{"formula": "thermal atomic layer deposition of rhodium on Rh(111) from RhCp(cod) followed by O2 and then H2", "case": "doses: 10 Pa for 2 s then 100 Pa for 10 s then 100 Pa for 10 s, with 5 s purges, cod: 1,5-cyclooctadiene", "xc": "a mean-field microkinetic model on r2SCAN+rVV10//rev-vdW-DF2 (worse than guessing on published processes)", "remark": "this model missed its lab check; the model has no sink for the precursor's carbon, so any that stays limits growth; the slab's lower magnetic state isn't used; self-limited growth", "net Rh loading per cycle at T = 200 °C [atoms/nm²]": 1.1, "net Rh loading per cycle at T = 300 °C [atoms/nm²]": 1.4, "net Rh loading per cycle at T = 400 °C [atoms/nm²]": 1.4}